Computed values

Compound & System & Functional & Remark & ΔE$_{seg}$ vs. mid-slab site (< 0 if segregation is favored) [eV per Al] \\
\hline
a free-standing (001) film of 6 cation layers cut from monoclinic (P21/c) ZrO2 & 2×1 cell, bare, doped with 2 Al for Zr and 1 O vacancy per 54 Å² cell, dopants in the second cation layer & r2SCAN+rVV10 & this method missed its lab check; the doped film is only metastable with the dopants in the middle & -0.414 \\
I41/amd TiO$_2$ (anatase) as a freestanding (101) slab 6 cation layers thick & bare 2×1 supercell of 39 Å² with 2 Al substituting for Ti and 1 O vacancy, dopants in cation layer 2 from the surface & one-shot HSE06 on r2SCAN+rVV10 orbitals and geometries & the same calculation in r2SCAN+rVV10 missed its lab check & -0.059 \\